Computed values

hybrid DFT (HSE06) run on interstitial C atom close to the interface between SiO₂ and 4H-SiC(1-100), 0.1 Å into the amorphous SiO2 from interface 1, bonded to 1 C + 1 O + 1 Si at charge +2, bonded to 1 C + 3 Si at charge -2 (remark: one site in one model; a metastable level; this method missed its lab check) finished: ε(+2/+1) − E_VBM, 4H-SiC = 1.02 eV, energy of the 4H-SiC CBM above the +2/+1 transition level = 2.12 eV, (+2/+1) charge transition level above the VBM of amorphous SiO₂ = 3.17 eV, CTL (+2/+1) depth below the a-SiO₂ CBM = 4.30 eV